First-principles data

PBE0-D3(BJ) on r2SCAN+rVV10 geometries gives one Cl2 molecule in amorphous-phase GeS$_2$ (at one cell's lowest site, centred 3.15 Å from the nearest atom of the undisturbed glass, closest contact Cl to S 3.07 Å) (remark: not checked against measurements; a learned potential made the glass; for the intact gas, which may also react with the glass) a solution energy (relative to the free gas, negative if bound) of -0.51 eV. RPBE on rescaled r2SCAN geometries predicts that N trapped at a vacancy in Re [P63/mmc] (N next to 5 Re, including the vacancy's formation, N taken from NH3 with release of H2) (remark: not checked against measurements) has an E$_{sol}$ (no ZPE) of 3.61 eV and a heat of solution with the ZPE correction calculated in r2SCAN of 3.21 eV. RPBE on r2SCAN geometries gives a vanadium atom occupying a silicon lattice site in MoSi$_2$ [No. 139] (rich limits set by the pure elements or spontaneous vacancies, ignoring other compounds) (remark: not checked against measurements; may not be converged with the cell's size) a dissolution energy of V from bulk V (Mo-rich) of 1.10 eV and a dissolution energy of V from bulk V (Si-rich) of 1.79 eV. r2SCAN predicts that the point defect Ir$_{\mathrm{Ti}}$ in Ti$_5$Si$_3$ [No. 193] (the lowest of the inequivalent sites) (remark: not checked against measurements) has an Ir impurity formation energy, referenced to bulk Ir and bulk Ti of -0.04 eV.